## beryllium chromite (BeCr2O4) [No. 227], (111) slab
r2SCAN results
γ_surf: 1.97 J m-2